Simulation summary

compound	space group	experimental value	method	result
KNpO2(NO3)3	C2/c	-	r2SCAN shifted to the HSE06 gap	n∞ 1.65; optical dielectric constant 2.73; n at 589 nm 1.68; birefringence in the long-wavelength limit 0.154; optical anisotropy Δn (589 nm) 0.173; V-number 39
Cs2NaIrH6	P-3m1	-	r2SCAN shifted to the HSE06 gap+SOC	n∞ 1.74; optical dielectric constant 3.03; n at 589 nm 1.78; birefringence in the long-wavelength limit 0.014; optical anisotropy Δn (589 nm) 0.015; V-number 25
BiAuSe2	No. 166	-	r2SCAN shifted to the HSE06 gap+SOC	n∞ 3.38; optical dielectric constant 11.4; n at 589 nm 4.15; birefringence in the long-wavelength limit 0.198; optical anisotropy Δn (589 nm) 0.273; direct absorption onset at α = 1 μm⁻¹ 1.33 eV
ZrO2	Pnma	ZrO2 (baddeleyite, P21/c): size of the birefringence = 0.07 (single crystal, at 589 nm); ZrO2 (phase not stated): refractive index = 2.19 (average index), electronic permittivity = 4.8 (refractive index squared)	r2SCAN shifted to the HSE06 gap	n∞ 2.09; optical dielectric constant 4.37; n at 589 nm 2.13; birefringence in the long-wavelength limit 0.034; optical anisotropy Δn (589 nm) 0.035; V-number 42